Relaxed structures from a DFT study of an adatom of W on free-standing monolayer WSe2 (2H) under 4% biaxial tension

They can include metastable forms and reference structures, such as a clean host or a free molecule. Learned potentials proposed many of the starting structures, and made any amorphous part.

A slab (Se72W37, charge +2), relaxed in r2SCAN+rVV10:
109
Lattice="20.5869 0 0 -10.2934 17.8287 0 0 0 19" pbc="T T F"
Se -0.002 2.037 7.223
Se 3.434 2.037 7.223
Se 6.865 1.995 7.232
Se 10.297 1.99 7.227
Se 13.722 1.99 7.227
Se 17.154 1.995 7.232
Se -1.733 4.946 7.249
Se 5.165 4.946 7.249
Se 1.716 4.968 7.245
Se 8.586 4.964 7.237
Se 12.01 4.966 7.233
Se 15.433 4.964 7.237
Se -3.439 7.927 7.244
Se -0.005 7.918 7.242
Se 3.438 7.918 7.242
Se 6.871 7.927 7.244
Se -1.717 10.888 7.245
Se 1.716 10.885 7.235
Se 5.149 10.888 7.245
Se 0.005 13.857 7.23
Se 3.427 13.856 7.23
Se -5.099 16.776 7.221
Se -1.696 16.832 7.227
Se 1.716 16.838 7.221
Se 5.128 16.832 7.227
Se 8.531 16.776 7.221
Se 10.301 7.938 7.251
Se 13.719 7.938 7.252
Se -5.154 10.907 7.268
Se 8.586 10.907 7.268
Se 12.01 10.92 7.281
Se -3.422 13.85 7.253
Se 6.854 13.85 7.253
Se -8.577 16.82 7.315
Se -6.932 13.934 7.411
Se 10.364 13.934 7.411
W 6.881 0.004 8.84
W 10.304 0.004 8.847
W 13.715 0.004 8.847
W 17.138 0.004 8.84
W 3.498 0.066 8.805
W 20.521 0.065 8.805
W 1.716 14.857 8.849
W 1.716 3.004 8.88
W 5.154 2.962 8.871
W 8.585 2.979 8.855
W 12.01 2.981 8.85
W 15.434 2.979 8.855
W 18.865 2.962 8.871
W -0.006 5.939 8.868
W 3.438 5.939 8.868
W 6.875 5.947 8.867
W 10.299 5.948 8.864
W 13.721 5.948 8.864
W 17.144 5.947 8.868
W -5.146 8.912 8.876
W -1.719 8.907 8.867
W 1.716 8.907 8.862
W 5.151 8.907 8.867
W 8.579 8.912 8.876
W 12.01 8.923 8.886
W -3.418 11.88 8.881
W 0.006 11.878 8.859
W 3.426 11.878 8.859
W 6.85 11.88 8.881
W 10.288 11.868 8.916
W 13.732 11.868 8.916
W -5.089 14.849 8.911
W 8.522 14.849 8.911
W -1.699 14.852 8.859
W 5.131 14.852 8.858
W -8.577 15.008 9.15
Se 6.888 1.975 10.477
Se 10.302 1.983 10.472
Se 13.717 1.983 10.472
Se 17.131 1.975 10.477
Se -1.732 4.956 10.486
Se 1.716 4.99 10.498
Se 5.164 4.956 10.486
Se 8.589 4.953 10.487
Se 12.01 4.952 10.485
Se 15.43 4.953 10.487
Se -3.432 7.921 10.495
Se -0.002 7.922 10.487
Se 3.434 7.922 10.487
Se 6.864 7.921 10.495
Se 10.294 7.918 10.498
Se 13.725 7.918 10.498
Se -5.119 10.874 10.514
Se -1.699 10.885 10.492
Se 1.716 10.888 10.484
Se 5.131 10.885 10.492
Se 8.552 10.874 10.513
Se 12.01 10.881 10.537
Se -3.371 13.854 10.513
Se 0.016 13.864 10.479
Se 3.417 13.864 10.479
Se 6.803 13.854 10.513
Se -1.698 16.844 10.47
Se 1.716 16.84 10.472
Se 5.13 16.843 10.47
Se -5.107 16.856 10.473
Se 8.539 16.856 10.473
W 1.716 0.037 10.631
Se 0.036 2.033 10.575
Se 3.396 2.033 10.575
Se -6.742 13.812 10.554
Se 10.175 13.812 10.554
Se -8.577 15.887 11.779

A slab (Se72W37, net moment 2 μB), relaxed in r2SCAN+rVV10:
109
Lattice="20.5869 0 0 -10.2934 17.8287 0 0 0 19" pbc="T T F"
Se 8.322 16.69 7.548
Se 13.701 7.91 7.745
Se -3.431 7.958 7.729
Se -5.117 10.879 7.729
Se 10.256 1.981 7.819
Se 13.697 1.984 7.787
Se 17.151 2.035 7.781
Se -0.013 2.163 7.849
Se 8.535 4.927 7.832
Se 11.969 4.94 7.782
Se -1.728 5.028 7.789
Se 15.406 4.957 7.755
Se 3.444 7.93 7.819
Se 6.844 7.891 7.82
Se 10.262 7.896 7.782
Se 0.019 7.958 7.781
Se -1.684 10.913 7.754
Se 1.741 10.911 7.785
Se 5.153 10.889 7.799
Se 8.567 10.87 7.788
Se 11.996 10.864 7.755
Se -6.803 13.818 7.789
Se 6.857 13.83 7.786
Se 10.338 13.836 7.781
Se -3.392 13.866 7.781
Se 0.027 13.88 7.785
Se 3.444 13.874 7.789
Se -1.703 16.846 7.819
Se 1.714 16.846 7.799
Se 5.112 16.852 7.786
Se 6.797 1.981 7.884
Se 5.114 4.895 7.884
Se 1.721 4.992 7.858
Se -8.43 16.739 7.852
Se -5.108 16.822 7.857
Se 3.335 1.926 8.021
W 10.157 17.755 8.971
W 13.713 0.011 9.417
W 17.159 0.026 9.357
W 11.99 2.974 9.417
W 15.415 2.987 9.394
W 10.273 5.931 9.42
W 13.699 5.944 9.38
W -0.01 6.018 9.434
W 17.108 6.008 9.363
W -1.718 8.943 9.376
W 1.722 8.947 9.418
W 5.152 8.926 9.435
W 8.571 8.897 9.418
W 11.997 8.892 9.38
W 15.435 8.911 9.352
W 13.758 11.812 9.363
W -3.407 11.869 9.376
W 0.019 11.897 9.398
W 3.446 11.898 9.416
W 6.866 11.87 9.417
W 10.294 11.857 9.394
W -5.086 14.811 9.434
W -1.683 14.846 9.417
W 8.603 14.847 9.357
W 1.734 14.863 9.416
W 5.156 14.863 9.404
W 0.014 17.827 9.435
W 5.098 2.943 9.544
W 8.555 2.96 9.466
W -1.785 3.1 9.455
W 6.841 5.928 9.467
W 3.431 5.981 9.474
W -8.502 14.733 9.455
W -3.397 17.809 9.474
W 1.64 3.138 9.616
W -6.751 17.679 9.614
W 0.909 0.527 10.936
Se 8.726 16.924 10.894
Se 13.717 1.996 11.031
Se 17.12 1.994 11.014
Se 12.004 4.958 11.027
Se 15.414 4.978 10.998
Se -1.816 5.119 11.023
Se 10.296 7.916 11.028
Se 13.722 7.922 10.99
Se -3.455 7.967 10.989
Se -0.021 7.998 11.033
Se -5.121 10.854 10.989
Se -1.704 10.902 11.007
Se 1.724 10.923 11.035
Se 5.155 10.912 11.049
Se 8.587 10.881 11.032
Se 12.019 10.86 10.998
Se -6.769 13.697 11.023
Se -3.377 13.811 11.033
Se 10.287 13.83 11.015
Se 0.028 13.86 11.035
Se 3.454 13.88 11.036
Se 6.897 13.883 11.007
Se 1.735 16.836 11.048
Se 5.178 16.86 11.007
Se 6.865 1.96 11.114
Se 10.299 1.978 11.06
Se 5.13 4.964 11.115
Se 8.576 4.951 11.071
Se 1.712 5.145 11.139
Se 6.863 7.93 11.06
Se 3.434 7.983 11.064
Se -4.98 16.738 11.139
Se -1.662 16.811 11.064
Se 3.345 1.93 11.217
Se -8.102 16.361 11.449
Se -0.178 2.632 11.452

A slab (Se72W37), relaxed in r2SCAN+rVV10:
109
Lattice="20.5869 0 0 -10.2934 17.8287 0 0 0 19" pbc="T T F"
Se 8.194 16.616 7.561
Se 10.289 1.988 7.805
Se 13.713 1.989 7.788
Se 17.181 2.007 7.819
Se 15.444 4.949 7.798
Se 8.583 4.956 7.812
Se 12.01 4.957 7.79
Se -3.426 7.925 7.788
Se 0.006 7.909 7.822
Se 3.432 7.924 7.811
Se 6.867 7.917 7.805
Se 10.298 7.922 7.79
Se 13.725 7.924 7.785
Se -5.143 10.899 7.788
Se -1.721 10.892 7.792
Se 1.699 10.883 7.793
Se 5.118 10.863 7.784
Se 8.578 10.881 7.788
Se 12.008 10.9 7.798
Se 3.389 13.842 7.776
Se 6.794 13.774 7.779
Se -3.441 13.879 7.822
Se -0.019 13.859 7.793
Se 10.329 13.875 7.819
Se -1.715 16.839 7.81
Se 1.673 16.829 7.784
Se 5.033 16.825 7.779
Se 6.868 1.992 7.859
Se -1.694 4.94 7.856
Se 1.751 4.949 7.894
Se 5.159 4.951 7.859
Se -6.862 13.892 7.856
Se -5.132 16.87 7.894
Se 0.077 1.996 8.014
Se 3.449 1.991 7.979
Se -8.527 16.897 8.014
W 9.901 17.603 9.153
W 10.292 -0.001 9.424
W 13.656 0.003 9.407
W 8.603 2.986 9.445
W 12.012 2.98 9.415
W 15.43 2.965 9.419
W 10.304 5.949 9.419
W 13.724 5.946 9.41
W -3.442 5.964 9.425
W 6.887 5.957 9.445
W -5.146 8.915 9.405
W -1.72 8.921 9.42
W 1.718 8.923 9.431
W 5.145 8.914 9.424
W 8.587 8.912 9.415
W 12.012 8.912 9.41
W 6.831 11.825 9.408
W -6.849 11.866 9.425
W -3.428 11.879 9.42
W -0.01 11.88 9.415
W 3.411 11.873 9.41
W 10.282 11.88 9.419
W 1.695 14.846 9.41
W 5.09 14.824 9.395
W 8.511 14.787 9.367
W -1.707 14.855 9.431
W 6.768 17.806 9.366
W -1.724 3.01 9.519
W 5.195 2.999 9.521
W 0.013 5.963 9.478
W 3.458 5.996 9.473
W -8.549 14.83 9.518
W -5.122 14.859 9.478
W -3.372 17.825 9.473
W 3.584 0.042 9.618
W 1.828 3.083 9.618
Se 10.318 1.985 11.048
Se 13.709 1.982 11.036
Se 17.117 1.952 11.046
Se 12.018 4.96 11.036
Se 15.428 4.953 11.034
Se -3.443 7.942 11.038
Se 6.878 7.943 11.048
Se 10.305 7.928 11.036
Se 13.727 7.925 11.028
Se -5.137 10.876 11.038
Se -1.718 10.894 11.041
Se 1.704 10.903 11.042
Se 5.122 10.882 11.042
Se 8.571 10.882 11.036
Se 12.004 10.884 11.034
Se 6.803 13.797 11.005
Se 10.25 13.847 11.046
Se 0 13.853 11.042
Se 3.402 13.85 11.032
Se 1.692 16.823 11.042
Se 5.057 16.822 11.005
Se 6.937 1.99 11.097
Se -1.764 5.033 11.086
Se 5.192 5.013 11.097
Se 8.609 4.97 11.059
Se 1.776 5.111 11.148
Se -0.008 7.962 11.062
Se 3.444 7.976 11.071
Se -6.817 13.785 11.085
Se -3.402 13.841 11.062
Se 8.295 16.674 11.109
Se -4.979 16.812 11.148
Se -1.663 16.823 11.071
Se 3.556 2.053 11.212
W 0.188 0.108 11.303
Se 0.028 2.498 11.439
Se -8.116 16.603 11.438

A slab (Se72W37, net moment 4 μB), relaxed in r2SCAN+rVV10:
109
Lattice="20.5869 0 0 -10.2934 17.8287 0 0 0 19" pbc="T T F"
Se 6.843 1.992 7.639
Se 10.274 1.989 7.578
Se 13.704 1.986 7.553
Se 17.146 1.987 7.572
Se 0.048 2.146 7.601
Se -1.717 5.02 7.565
Se 8.565 4.959 7.609
Se 11.99 4.964 7.573
Se 15.426 4.968 7.553
Se 0.018 7.935 7.595
Se 3.447 7.923 7.625
Se 6.865 7.922 7.63
Se 10.282 7.933 7.609
Se 13.709 7.937 7.578
Se -3.431 7.95 7.562
Se -5.142 10.899 7.585
Se -1.706 10.899 7.579
Se 1.727 10.889 7.597
Se 5.155 10.882 7.625
Se 11.99 10.908 7.639
Se 3.431 13.846 7.594
Se -3.435 13.869 7.613
Se 0.001 13.857 7.579
Se 8.459 16.714 7.6
Se -1.716 16.832 7.585
Se 1.693 16.825 7.562
Se 5.088 16.806 7.565
Se 5.145 4.936 7.655
Se 1.751 4.968 7.662
Se 8.592 10.905 7.655
Se 6.866 13.829 7.662
Se -6.879 13.884 7.711
Se -5.169 16.845 7.711
Se 3.425 1.921 7.76
Se 10.342 13.903 7.76
Se -8.677 16.896 8.005
W 6.923 0 9.248
W 10.296 -0.001 9.193
W 13.686 0.001 9.178
W 20.159 0.247 9.175
W 8.586 2.978 9.228
W 12.001 2.976 9.185
W 15.418 2.985 9.171
W -1.736 3.064 9.188
W 10.291 5.944 9.217
W 13.717 5.948 9.185
W -3.451 5.976 9.178
W -0.007 5.976 9.231
W -5.144 8.913 9.193
W -1.712 8.923 9.199
W 1.721 8.922 9.229
W 12.008 8.905 9.228
W -6.832 11.835 9.249
W -3.414 11.872 9.212
W 0.006 11.883 9.206
W 3.427 11.878 9.229
W -1.695 14.85 9.212
W 5.114 14.847 9.23
W 1.71 14.85 9.199
W 6.773 17.801 9.187
W 1.742 3.032 9.33
W 5.16 2.976 9.306
W 6.869 5.944 9.252
W 3.451 5.971 9.27
W 5.149 8.913 9.25
W 8.581 8.909 9.252
W 6.848 11.855 9.27
W 10.296 11.873 9.306
W -5.097 14.829 9.293
W 8.538 14.805 9.329
W -8.51 14.779 9.452
W -6.761 17.81 9.452
Se 10.313 1.979 10.821
Se 13.714 1.989 10.796
Se 17.122 2.001 10.782
Se 12.018 4.948 10.815
Se -1.767 5.021 10.825
Se 15.428 4.958 10.797
Se -3.436 7.933 10.812
Se 13.736 7.908 10.822
Se -0.011 7.951 10.842
Se -5.105 10.849 10.842
Se -1.702 10.887 10.829
Se 1.707 10.901 10.845
Se 0.014 13.859 10.828
Se 3.402 13.863 10.842
Se -1.654 16.826 10.842
Se 1.705 16.838 10.812
Se 5.062 16.849 10.824
Se 6.913 1.983 10.879
Se 1.717 5.045 10.895
Se 5.168 4.977 10.897
Se 8.598 4.952 10.854
Se 6.867 7.921 10.872
Se 10.304 7.907 10.854
Se 3.43 7.953 10.875
Se 5.121 10.882 10.875
Se 8.567 10.865 10.897
Se 12.033 10.85 10.879
Se -6.73 13.705 10.934
Se -3.363 13.828 10.862
Se 6.783 13.819 10.895
Se -4.94 16.805 10.934
Se 3.466 2.021 10.978
Se -0.066 2.248 10.987
Se 10.276 13.818 10.978
Se 8.312 16.762 10.986
Se -7.909 16.453 11.416
W -9.966 17.639 11.447

A slab (Se72W37, charge +1, net moment 1 μB), relaxed in r2SCAN+rVV10:
109
Lattice="20.5869 0 0 -10.2934 17.8287 0 0 0 19" pbc="T T F"
Se 8.411 16.741 7.578
Se 15.393 4.962 7.726
Se 13.694 7.906 7.718
Se -3.435 7.963 7.698
Se 0.019 7.965 7.747
Se 11.994 10.85 7.726
Se -5.114 10.872 7.697
Se -1.679 10.916 7.726
Se -3.386 13.862 7.747
Se 10.248 1.981 7.796
Se 13.692 1.986 7.767
Se 17.136 2.046 7.753
Se -0.047 2.215 7.758
Se 8.525 4.921 7.809
Se 11.958 4.936 7.758
Se -1.746 5.045 7.753
Se 1.71 4.987 7.823
Se 3.445 7.926 7.794
Se 6.84 7.884 7.796
Se 10.254 7.888 7.758
Se 1.752 10.918 7.76
Se 5.165 10.897 7.779
Se 8.566 10.864 7.767
Se -6.797 13.794 7.752
Se 10.34 13.816 7.753
Se 0.038 13.886 7.76
Se 3.468 13.888 7.775
Se 6.892 13.856 7.776
Se -8.401 16.682 7.76
Se -5.118 16.816 7.822
Se -1.706 16.849 7.793
Se 1.726 16.853 7.779
Se 5.153 16.869 7.775
Se 6.778 1.985 7.854
Se 5.108 4.877 7.854
Se 3.309 1.911 8
W 0.01 0.009 8.877
W 17.096 6.016 9.333
W -1.718 8.944 9.346
W 15.432 8.909 9.324
W 13.758 11.798 9.333
W -3.406 11.868 9.346
W 10.306 0.001 9.412
W 13.73 0.017 9.398
W 17.19 0.07 9.356
W 8.541 2.955 9.445
W 11.981 2.974 9.396
W 15.408 2.999 9.373
W 18.785 3.108 9.417
W 6.83 5.919 9.445
W 10.263 5.925 9.398
W 13.689 5.943 9.355
W -0.021 6.022 9.398
W 3.426 5.963 9.44
W 1.722 8.947 9.389
W 5.154 8.924 9.412
W 8.566 8.889 9.396
W 11.992 8.883 9.355
W 10.301 11.844 9.373
W 0.026 11.901 9.371
W 3.458 11.904 9.395
W 6.88 11.881 9.398
W 12.084 14.713 9.417
W -5.088 14.799 9.398
W -1.683 14.846 9.389
W 1.745 14.871 9.395
W 5.187 14.88 9.392
W 8.656 14.851 9.357
W -3.416 17.813 9.44
W 5.073 2.929 9.515
W 1.575 3.106 9.566
W -6.813 17.639 9.566
Se 8.849 16.994 10.827
W 0.92 0.532 10.977
Se 10.289 1.976 11.039
Se 13.711 2.001 11.012
Se 17.113 2.026 11.004
Se 11.995 4.957 11.007
Se 15.405 4.989 10.976
Se -1.826 5.129 10.99
Se 6.856 7.922 11.039
Se 10.291 7.909 11.007
Se 13.718 7.92 10.966
Se -3.457 7.971 10.961
Se -0.021 7.998 11.004
Se 3.43 7.971 11.034
Se -5.118 10.849 10.961
Se 12.024 10.847 10.975
Se -1.701 10.904 10.978
Se 1.731 10.925 11.009
Se 5.164 10.915 11.027
Se 8.589 10.874 11.012
Se -6.765 13.683 10.989
Se -3.377 13.811 11.003
Se 10.311 13.808 11.004
Se 0.033 13.865 11.009
Se 3.471 13.89 11.015
Se 6.926 13.898 10.994
Se -1.675 16.813 11.034
Se 1.742 16.843 11.026
Se 5.207 16.878 10.994
Se 6.84 1.954 11.088
Se 5.113 4.946 11.089
Se 8.565 4.945 11.051
Se 1.694 5.12 11.086
Se -5.011 16.736 11.087
Se 3.261 1.881 11.203
Se -0.217 2.632 11.422
Se -8.122 16.326 11.419

A slab (Se72W37, charge +1, net moment 3 μB), relaxed in r2SCAN+rVV10:
109
Lattice="20.5869 0 0 -10.2934 17.8287 0 0 0 19" pbc="T T F"
Se 13.689 1.993 7.549
Se 17.113 2.006 7.537
Se 15.412 4.977 7.549
Se 6.841 1.993 7.635
Se 10.269 1.992 7.574
Se 0.034 2.114 7.602
Se -1.727 4.986 7.577
Se 8.559 4.961 7.605
Se 11.98 4.969 7.566
Se -3.431 7.94 7.557
Se 0.017 7.917 7.596
Se 3.446 7.917 7.624
Se 6.863 7.923 7.626
Se 10.277 7.936 7.605
Se 13.703 7.939 7.574
Se -5.138 10.893 7.583
Se -1.701 10.891 7.578
Se 1.733 10.885 7.595
Se 5.16 10.885 7.624
Se 11.988 10.908 7.635
Se -3.427 13.864 7.61
Se 0.011 13.856 7.578
Se 3.445 13.855 7.596
Se 8.479 16.742 7.602
Se -1.709 16.832 7.583
Se 1.701 16.83 7.557
Se 5.111 16.831 7.577
Se 5.142 4.933 7.653
Se 1.747 4.952 7.657
Se 8.593 10.909 7.653
Se 6.878 13.84 7.657
Se -6.872 13.877 7.712
Se -5.161 16.842 7.712
Se 3.427 1.91 7.76
Se 10.353 13.906 7.76
Se -8.632 16.869 7.979
W 6.929 0.002 9.246
W 10.303 0.002 9.191
W 13.686 0.013 9.177
W 17.088 0.057 9.185
W 20.244 0.198 9.195
W 8.581 2.98 9.226
W 11.992 2.985 9.183
W 15.406 2.991 9.17
W 18.788 3.001 9.185
W 10.286 5.947 9.215
W -0.006 5.952 9.231
W 13.704 5.951 9.183
W 17.125 5.969 9.178
W -1.714 8.91 9.198
W 1.721 8.915 9.228
W 5.15 8.912 9.249
W 12.003 8.907 9.226
W 15.444 8.905 9.191
W 13.755 11.827 9.246
W -3.409 11.867 9.211
W 0.013 11.878 9.205
W 3.433 11.881 9.228
W -1.689 14.848 9.211
W 1.72 14.857 9.197
W 5.136 14.858 9.231
W 1.736 3.018 9.326
W 5.157 2.973 9.306
W 6.865 5.945 9.251
W 3.445 5.96 9.269
W 8.578 8.911 9.251
W 6.854 11.865 9.269
W 10.297 11.876 9.306
W -5.088 14.823 9.293
W 8.548 14.816 9.326
W -8.502 14.781 9.458
W -6.758 17.801 9.458
Se 10.309 1.982 10.821
Se 13.698 1.997 10.797
Se 17.081 2.024 10.818
Se -1.778 4.988 10.812
Se 12.007 4.953 10.817
Se 15.413 4.967 10.797
Se -3.437 7.924 10.814
Se -0.013 7.935 10.84
Se 13.731 7.91 10.821
Se -5.101 10.841 10.84
Se -1.697 10.879 10.827
Se 1.713 10.897 10.844
Se 0.023 13.858 10.826
Se 3.415 13.872 10.84
Se -1.646 16.826 10.84
Se 1.712 16.843 10.814
Se 5.084 16.874 10.812
Se 6.914 1.985 10.88
Se 1.714 5.027 10.898
Se 5.165 4.976 10.898
Se 8.594 4.954 10.854
Se 3.429 7.947 10.874
Se 6.865 7.922 10.873
Se 10.3 7.909 10.854
Se 12.031 10.849 10.88
Se 5.126 10.885 10.874
Se 8.566 10.868 10.898
Se -6.719 13.693 10.933
Se -3.354 13.822 10.862
Se 6.796 13.831 10.897
Se -4.924 16.801 10.933
Se 3.467 2.016 10.98
Se -0.08 2.202 10.954
Se 10.28 13.818 10.98
Se 8.346 16.797 10.953
Se -7.864 16.426 11.454
W -9.911 17.607 11.463

A slab (Se72W37, charge +1, net moment 1 μB), relaxed in HSE06:
109
Lattice="20.5122 0 0 -10.2561 17.7641 0 0 0 19" pbc="T T F"
Se 8.38 16.681 7.586
Se 15.336 4.942 7.726
Se -3.423 7.933 7.697
Se 0.018 7.935 7.746
Se 13.643 7.877 7.718
Se -5.097 10.832 7.696
Se 11.948 10.81 7.727
Se -1.673 10.876 7.725
Se -3.375 13.812 7.746
Se 10.209 1.973 7.796
Se 13.64 1.977 7.768
Se 17.071 2.037 7.756
Se -0.046 2.209 7.76
Se 8.491 4.902 7.809
Se 11.913 4.918 7.757
Se -1.74 5.023 7.754
Se 1.703 4.967 7.824
Se 3.432 7.896 7.793
Se 6.813 7.854 7.796
Se 10.215 7.858 7.757
Se 8.533 10.824 7.768
Se 1.745 10.878 7.76
Se 5.145 10.857 7.779
Se -6.776 13.745 7.754
Se 0.038 13.835 7.759
Se 3.457 13.838 7.777
Se 6.868 13.807 7.779
Se 10.3 13.765 7.756
Se -8.366 16.621 7.761
Se -5.103 16.755 7.824
Se -1.701 16.787 7.793
Se 1.719 16.791 7.779
Se 5.136 16.808 7.779
Se 6.75 1.978 7.855
Se 5.088 4.856 7.855
Se 3.294 1.901 8.003
W 0.014 0.009 8.891
W 17.034 5.993 9.329
W -1.712 8.91 9.341
W 15.376 8.877 9.32
W -3.395 11.826 9.341
W 13.707 11.755 9.329
W 10.267 0 9.408
W 13.679 0.016 9.396
W 17.125 0.072 9.358
W 8.508 2.943 9.441
W 11.936 2.962 9.392
W 15.35 2.987 9.37
W 18.714 3.093 9.416
W 3.411 5.94 9.437
W 6.803 5.896 9.441
W 10.224 5.903 9.394
W 13.638 5.92 9.351
W -0.021 6.001 9.394
W 1.714 8.914 9.385
W 5.134 8.891 9.408
W 8.533 8.855 9.392
W 11.946 8.85 9.351
W 6.854 11.837 9.396
W 10.262 11.8 9.371
W 0.026 11.857 9.367
W 3.445 11.86 9.391
W -5.069 14.745 9.394
W 12.036 14.66 9.416
W -1.679 14.791 9.385
W 1.738 14.817 9.391
W 5.169 14.827 9.392
W 8.625 14.794 9.358
W -3.405 17.748 9.437
W 5.053 2.917 9.515
W 1.571 3.096 9.562
W -6.788 17.576 9.562
Se 8.815 16.932 10.827
W 0.909 0.524 10.992
Se 10.25 1.968 11.031
Se 13.658 1.993 11.005
Se 17.047 2.02 11
Se 8.533 4.926 11.043
Se 11.95 4.939 10.999
Se 15.349 4.972 10.968
Se -1.82 5.109 10.982
Se -3.445 7.942 10.954
Se 3.415 7.942 11.026
Se 6.83 7.893 11.031
Se 10.252 7.88 11
Se 13.668 7.891 10.957
Se -0.023 7.97 10.996
Se -5.101 10.81 10.954
Se 8.556 10.832 11.006
Se 11.98 10.806 10.968
Se -1.696 10.863 10.969
Se 1.723 10.884 11.001
Se 5.143 10.874 11.02
Se -6.741 13.633 10.982
Se -3.365 13.759 10.996
Se 0.032 13.814 11.001
Se 3.457 13.838 11.009
Se 6.9 13.844 10.99
Se 10.273 13.753 11
Se -1.67 16.75 11.026
Se 1.733 16.781 11.02
Se 5.183 16.817 10.99
Se 6.816 1.945 11.082
Se 5.093 4.93 11.083
Se 1.686 5.105 11.081
Se -4.991 16.671 11.082
Se 3.249 1.875 11.197
Se -0.215 2.635 11.414
Se -8.081 16.261 11.413

A slab (Se72W37, net moment 2 μB), relaxed in HSE06:
109
Lattice="20.5122 0 0 -10.2561 17.7641 0 0 0 19" pbc="T T F"
Se 8.288 16.628 7.559
Se -3.419 7.93 7.733
Se -5.098 10.838 7.733
Se 10.216 1.973 7.828
Se 13.643 1.976 7.796
Se 17.085 2.029 7.787
Se -0.014 2.165 7.846
Se 8.499 4.907 7.84
Se 11.922 4.92 7.789
Se 15.347 4.938 7.761
Se -1.724 5.011 7.794
Se 0.018 7.932 7.786
Se 3.431 7.904 7.827
Se 6.816 7.86 7.828
Se 10.222 7.864 7.789
Se 13.649 7.88 7.751
Se 8.533 10.827 7.796
Se 11.951 10.822 7.761
Se -1.677 10.874 7.76
Se 1.736 10.874 7.793
Se 5.134 10.852 7.807
Se -6.778 13.765 7.794
Se -3.377 13.814 7.786
Se 0.029 13.83 7.793
Se 3.436 13.826 7.8
Se 6.836 13.782 7.797
Se 10.3 13.781 7.787
Se -8.388 16.67 7.846
Se -1.695 16.783 7.827
Se 1.709 16.785 7.808
Se 5.098 16.793 7.798
Se 6.767 1.973 7.892
Se 5.092 4.873 7.892
Se 1.714 4.983 7.86
Se -5.084 16.756 7.86
Se 3.313 1.912 8.03
W 10.131 17.691 8.963
W 13.664 0.012 9.423
W 17.098 0.036 9.364
W 11.943 2.963 9.422
W 15.357 2.976 9.397
W 10.232 5.907 9.424
W 13.646 5.921 9.382
W -0.013 6.001 9.436
W 17.045 5.988 9.364
W -1.713 8.911 9.378
W 1.715 8.917 9.421
W 5.132 8.895 9.44
W 8.538 8.862 9.421
W 11.951 8.857 9.382
W 15.379 8.879 9.354
W -3.395 11.825 9.378
W 6.842 11.827 9.423
W 10.256 11.811 9.397
W 13.708 11.767 9.364
W 0.02 11.854 9.402
W 3.435 11.856 9.422
W -5.065 14.752 9.436
W -1.676 14.79 9.421
W 1.73 14.81 9.422
W 5.142 14.811 9.412
W 8.581 14.789 9.364
W 0.014 17.761 9.44
W 5.073 2.928 9.548
W 8.519 2.947 9.471
W -1.784 3.088 9.455
W 6.812 5.904 9.471
W 3.415 5.962 9.477
W -8.473 14.675 9.455
W -3.385 17.741 9.478
W 1.627 3.14 9.606
W -6.723 17.603 9.606
Se 8.708 16.87 10.895
W 0.867 0.5 10.952
Se 13.664 1.99 11.033
Se 17.055 1.993 11.017
Se 11.958 4.94 11.027
Se 15.357 4.962 10.996
Se -1.812 5.1 11.02
Se -3.443 7.938 10.987
Se 10.257 7.885 11.027
Se 13.671 7.893 10.988
Se -0.023 7.972 11.032
Se -5.103 10.813 10.987
Se 8.555 10.838 11.033
Se 11.976 10.818 10.996
Se -1.699 10.862 11.006
Se 1.718 10.884 11.035
Se -6.745 13.645 11.02
Se -3.364 13.758 11.032
Se 0.029 13.81 11.035
Se 3.444 13.831 11.039
Se 6.877 13.832 11.01
Se 10.254 13.774 11.017
Se 5.161 16.803 11.01
Se 6.834 1.95 11.114
Se 10.259 1.97 11.06
Se 5.106 4.944 11.114
Se 8.541 4.931 11.072
Se 1.7 5.132 11.138
Se 6.835 7.899 11.06
Se 3.42 7.955 11.064
Se 5.136 10.873 11.05
Se -4.961 16.669 11.138
Se -1.657 16.748 11.064
Se 1.728 16.776 11.051
Se 3.313 1.913 11.202
Se -0.177 2.63 11.44
Se -8.066 16.295 11.441
